DFT results

| Formula | Space group | Case | Method | Remark | ΔE_sub [eV] |
|---|---|---|---|---|---|
| Ca3Cu2Ni2As4 | P-3m1 | lanthanum atom occupying a calcium lattice site (next to 6 As and 6 Cu), 1 in 9 | BEEF-vdW | doubtful: it includes the strain energy of another functional's geometry | -0.5 |
| Y2AgNi3Ge4 | C222 | zinc atom occupying a germanium lattice site (site 2 of 3), 1 in 12 | SCAN+rVV10 | doubtful: it includes the strain energy of another functional's geometry | 0.5 |
| Ca4Al3Si | Pmm2 | arsenic atom occupying a silicon lattice site, 1 in 4 | r²SCAN+SOC | doubtful: it includes the strain energy of another functional's geometry | -1.4 |
| Mg2ScNi9 | R-3m | cadmium atom occupying a magnesium lattice site, 1 in 6 | DFT (PBEsol) | - | 0.5 |
| Y2GeMoO8 | I-4 | indium atom occupying a germanium lattice site, 1 in 4 | HSE06 hybrid DFT | doubtful: it includes the strain energy of another functional's geometry | 4.2 |
| GaBP2 | P3m1 | zinc atom occupying a boron lattice site (site 2 of 2), 1 in 8 | MS0 | doubtful: it includes the strain energy of another functional's geometry | 0.7 |
| LaRhSb2 | C2/m | nickel atom occupying a rhodium lattice site, 1 in 8 | HSE06 hybrid DFT | - | 0.2 |
| stannite-type Cu2CdSnTe4 | - | iridium atom occupying a cadmium lattice site, 1 in 4 | r2SCAN meta-GGA | - | 2.2 |
| Rh3Ga5 | P-1 | Pb substituting for Ga (site 3 of 5), 1 in 20 | r2SCAN meta-GGA | - | 2.0 |
| Mg4La5Ag | P4/mmm | lithium atom occupying a silver lattice site, 1 in 4 | r²SCAN+D3(BJ)-ATM | doubtful: it includes the strain energy of another functional's geometry | 0.7 |
| HgGa4Sb4Te | R3m | bismuth atom occupying an antimony lattice site (site 3 of 4), 1 in 16 | HSE06 hybrid DFT | doubtful: it includes the strain energy of another functional's geometry | 0.4 |
| Zn2InAl3O8 | P1 | Ga substituting for Al (site 3 of 3), 1 in 6 | DFT-LDA | doubtful: it includes the strain energy of another functional's geometry | 3.1 |
| InAl3N2P2 | Pm | Si substituting for In, 1 in 4 | HSE06 hybrid DFT | doubtful: it includes the strain energy of another functional's geometry | -0.4 |
| InAl5Sb6 | P3m1 | germanium atom occupying an indium lattice site, 1 in 4 | HSE06 hybrid DFT | doubtful: it includes the strain energy of another functional's geometry | 1.2 |
| WSnS4 | - | chromium atom occupying a tin lattice site in a sheet, 1 in 6 | HSE06 hybrid DFT | - | -1.7 |
| K2H6CoP2O8 | C2/m | nitrogen atom occupying an oxygen lattice site (2-fold site), 1 in 16 | HSE06 hybrid DFT | - | 3.9 |
| HfPtSi | Pnma | bismuth atom occupying a hafnium lattice site, 1 in 8 | r²SCAN+D3(BJ) | - | 4.9 |
| In3GaAl2As6 | Cm | germanium atom occupying an indium lattice site (site 2 of 3), 1 in 9 | HSE06 hybrid DFT | doubtful: it includes the strain energy of another functional's geometry | 1.6 |
| TaZn7 | Fm-3m | In substituting for Zn (next to 12 Zn), 1 in 28 | DFT (PBEsol) | - | 0.3 |
| HgZn2S2Te | P3m1 | selenium atom occupying a tellurium lattice site (next to 4 Zn), 1 in 8 | PET-OMat-S+D3(BJ) (machine-learned potential) | - | -0.7 |
| Na2HgSnSe4 | I-4 | gallium atom occupying a mercury lattice site, 1 in 4 | HSE06 hybrid DFT | doubtful: it relaxed to a cell whose proportions differ from the given one's by over 8% | 0.0 |
| CaRh6Ge3Sb | P-6m2 | tin atom occupying a germanium lattice site, 1 in 9 | BEEF-vdW | doubtful: it includes the strain energy of another functional's geometry | 0.5 |
| monoclinic InVO4 | C2/m | P substituting for O (site 1 of 5), 1 in 32 | r²SCAN+rVV10 | - | 6.6 |
| Ru5Rh2Al7 | P2/m | cobalt atom occupying a rhodium lattice site, 1 in 4 | DFT (PBEsol) | - | 1.1 |